Simulation summary

formula, symmetry, system, method, remark, result
D022 NbNi3, -, ε_biax = -1.5% in the (001) plane, PET-MAD-S 1.6 (machine-learned potential), -, strain energy 5.818 meV per atom; mean in-plane stress σ_∥ (positive = tensile) -5.237 GPa
monoclinic Y4AuAsSe2, #10, -, OFR2, -, density of states N(E) averaged over approximately E_F ± 0.2 eV 0.566 states/eV per atom
rhombohedral TaSe2, #166, "(0001) biaxial strain, ε_∥ = +1.6%, ε_⊥ = 0", r²SCAN+rVV10, -, density of states N(E) averaged over approximately E_F ± 0.2 eV 0.586 states/eV per atom; average Fermi velocity 4.690 10⁵ m/s
Lu2W2C3, C2/m, -, SevenNet-l3i5 (machine-learned potential), -, bulk modulus K 163 GPa
monoclinic Ag2CdSiSe3Te, #8, at p = 0.5 GPa, DFT-PBEsol, -, a 8.435 Å; unit-cell edge length b 8.269 Å; c-axis lattice parameter 7.245 Å; crystal density 5.748 g/cm^3; mean NN distance 2.443 Å
tetragonal TiMnCo6, #123, -, DFT-PBEsol, -, a 3.466 Å; c-axis lattice parameter 6.986 Å; crystal density 9.029 g/cm^3; mean NN distance 2.414 Å; minimum first-shell distance around Co 2.402 Å; largest Co–ligand distance in the first coordination shell 2.521 Å
monoclinic C5H8Te3, #15, -, HISS+SOC, -, calculated smallest valence-to-conduction band gap at the same k-point 1.731 eV
tetragonal MnFe5Al6, #123, shear strain of +3.38% between the [110] and [001] directions, DFT-PBEsol, -, mean NN distance 2.434 Å; minimum first-shell distance around Al 2.412 Å; largest Al–ligand distance in the first coordination shell 2.856 Å
rhombohedral NiMoH6, #166, -, DFT-PBEsol, -, density of states N(E) averaged over approximately E_F ± 0.2 eV 0.331 states/eV per atom; Hill shear modulus 50.37 GPa; Young's modulus (Voigt–Reuss–Hill average) 137.1 GPa; VRH Poisson's ratio 0.361; longitudinal sound speed in the polycrystalline material 6.232 km s⁻¹; S-wave velocity of the polycrystalline material 2.905 km s⁻¹
tetragonal MnCuZn6, #123, ε_biax = +3% in the (001) plane, DFT-PBEsol, -, a 3.997 Å; c-axis lattice parameter 6.692 Å; crystal density 7.933 g/cm^3; mean NN distance 2.600 Å; minimum first-shell distance around Zn 2.594 Å; largest Zn–ligand distance in the first coordination shell 2.826 Å
RbYbBr3, Pm-3m, -, DD-PBE0, 4f levels left out, calculated electronic band gap 6.6 eV
2H-MoS2, P63/mmc, at 2 GPa, PBEsol+DMFT, -, calculated electronic band gap 0.8 eV